Calculated properties

Compound	Space group	System	Theory	Result
CaBSi	P-6m2	(11-20) surface, 8.8 Å film	DFT (LDA)	WF 3.63 eV
B2 Nb3	P4/mbm	-	WC	DOS within ~0.4 eV of E_F 0.309 states/eV per atom
MgZr2Ti	P4/mmm	-	DFT-HSE06	calculated energy band gap 0.00 eV
BaIr	P63/mmc	(11-20) surface, 10.5 Å film	BEEF-vdW	WF 2.70 eV